DFT results

Task: estimate the PET-OMAD-S (machine-learned potential) result for rock-salt ZrN (space group Fm-3m) (+1.5% uniaxial strain along [001]).
Answer: strain energy Es 3.850 meV per atom and σ (uniaxial, tension positive) 6.789 GPa

Q: What does CHGNet 0.3.0 (machine-learned potential) give for orthorhombic HfTi₂VO₈ (space group Pmmm) (+1.8% shear strain between [010] and [001])?
A: The strain energy Es is 0.395 meV per atom and the σ_shear is 0.631 GPa.

Task: estimate the BKS (force field) result for orthorhombic silicon dioxide (space group Pna2₁) (+0.8% uniaxial strain along [001]) (remark: doubtful: it relaxed to a cell whose proportions differ from the given one's by over 8%).
Answer: strain energy Es 0.523 meV per atom and σ (uniaxial, tension positive) 1.401 GPa

Q: What does GFN1-xTB (tight binding) give for wurtzite silicon carbide (+0.75% biaxial strain in the (0001) plane)?
A: The strain energy Es is 1.922 meV per atom and the mean in-plane stress σ∥ (positive = tensile) is 3.578 GPa.

Q: What does PBEsol give for tetragonal Na₂CaNI (space group P4/mmm) (+1.5% uniaxial strain along [100]) (remark: doubtful: it includes the strain energy of another functional's geometry)?
A: The strain energy Es is 2.419 meV per atom.

Q: What does SevenNet-0 (machine-learned potential) give for Ti5NbN6 (space group P-3m1) (+2.25% uniaxial strain along [1-100], other dimensions held)?
A: The strain energy Es is 6.613 meV per atom and the σ (uniaxial, tension positive) is 9.404 GPa.

Q: What does PET-OMat-S (machine-learned potential) give for SnGeO4 (space group Cmmm) (-2% biaxial strain in the (001) plane)?
A: The strain energy Es is 8.696 meV per atom and the mean in-plane stress σ∥ (positive = tensile) is -6.412 GPa.

Task: estimate the PET-OMat-S (machine-learned potential) result for monoclinic Ni₃Zn₃Ge₂ (space group Pm) (+1.5% biaxial strain in the (001) plane).
Answer: strain energy Es 2.912 meV per atom and mean in-plane stress σ∥ (positive = tensile) 2.411 GPa

Q: What does PET-MAD-S 1.6 (machine-learned potential) give for trigonal ordered Ga₀.₅Al₀.₅BN₂ (space group P3m1) (-4.5% biaxial strain in the (0001) plane, other dimensions held)?
A: The strain energy Es is 73.86 meV per atom and the mean in-plane stress σ∥ (positive = tensile) is -34.60 GPa.

Task: estimate the PET-OMat-S (machine-learned potential) result for monoclinic tantala (space group C2/m) (+1% biaxial strain in the (100) plane).
Answer: strain energy Es 1.661 meV per atom and mean in-plane stress σ∥ (positive = tensile) 1.350 GPa

Task: estimate the r2SCAN+rVV10 result for gamma-indium monoselenide (space group R3m) (+1% biaxial strain in the (0001) plane).
Answer: strain energy Es 1.537 meV per atom and mean in-plane stress σ∥ (positive = tensile) 0.822 GPa

Q: What does GFN1-xTB (tight binding) give for gallium(III) nitride (+3.6% shear strain between [0001] and [11-20])?
A: The strain energy Es is 2.214 meV per atom and the σ_shear is 1.516 GPa.

Task: estimate the PET-OMat-S (machine-learned potential) result for orthorhombic Co₄Ni₃Cu (space group Pmmm) (-1.5% uniaxial strain along [010]).
Answer: strain energy Es 1.228 meV per atom and σ (uniaxial, tension positive) -2.361 GPa

Q: What does LDA give for trigonal HfSnS₄ (space group P-3m1) (+2.4% biaxial strain in the (0001) plane, other dimensions held)?
A: The strain energy Es is 12.22 meV per atom and the mean in-plane stress σ∥ (positive = tensile) is 3.853 GPa.

Task: estimate the PET-OMat-S (machine-learned potential) result for trigonal Cr₅FeSe₃Te₃ (space group P3m1) (-0.5% biaxial strain in the (0001) plane).
Answer: strain energy Es 0.329 meV per atom and mean in-plane stress σ∥ (positive = tensile) -0.503 GPa

Q: What does MACE-MPA-0 (machine-learned potential) give for monoclinic Sr₂HfRuO₆ (space group C2/m) (-0.5% biaxial strain in the (100) plane)?
A: The strain energy Es is 0.653 meV per atom and the mean in-plane stress σ∥ (positive = tensile) is -1.593 GPa.

Task: estimate the rigid-ion Morse (force field) result for monoclinic TiSi₂O₆ (space group C2) (-2.4% biaxial strain in the (001) plane).
Answer: strain energy Es 3.621 meV per atom and mean in-plane stress σ∥ (positive = tensile) -1.748 GPa

Q: What does PET-OMat-S (machine-learned potential) give for akimotoite (magnesium metasilicate) (-2% biaxial strain in the (0001) plane)?
A: The strain energy Es is 12.31 meV per atom and the mean in-plane stress σ∥ (positive = tensile) is -11.19 GPa.

Q: What does MACE-MPA-0 (machine-learned potential) give for tetragonal Pb₃ZrNb₂O₉ (space group P4mm) (+0.8% uniaxial strain along [001])?
A: The strain energy Es is 0.343 meV per atom and the σ (uniaxial, tension positive) is 0.918 GPa.

Q: What does MACE-MPA-0 (machine-learned potential) give for orthorhombic Co₂Pt₃PdNi₂ (space group Pmm2) (-2% biaxial strain in the (100) plane)?
A: The strain energy Es is 9.997 meV per atom and the mean in-plane stress σ∥ (positive = tensile) is -6.217 GPa.

Q: What does PBE give for rhombohedral Nb₂MnCoSb₂ (space group R3m) (-3% uniaxial strain along [11-20])?
A: The strain energy Es is 9.588 meV per atom and the σ (uniaxial, tension positive) is -5.673 GPa.

Task: estimate the rev-vdW-DF2 result for orthorhombic ordered GeS₀.₅Se₀.₅ (space group Pmn2₁) (-1.2% biaxial strain in the (010) plane).
Answer: strain energy Es 2.132 meV per atom and mean in-plane stress σ∥ (positive = tensile) -1.270 GPa

Task: estimate the rev-vdW-DF2 result for trigonal Ge₂As₂Te₅ (space group P-3m1) (-1% biaxial strain in the (0001) plane).
Answer: strain energy Es 1.510 meV per atom and mean in-plane stress σ∥ (positive = tensile) -0.906 GPa

Task: estimate the PET-MAD-S 1.6 (machine-learned potential) result for rhombohedral strontium nitride chloride (space group R-3m) (-3% biaxial strain in the (0001) plane).
Answer: strain energy Es 15.98 meV per atom and mean in-plane stress σ∥ (positive = tensile) -3.829 GPa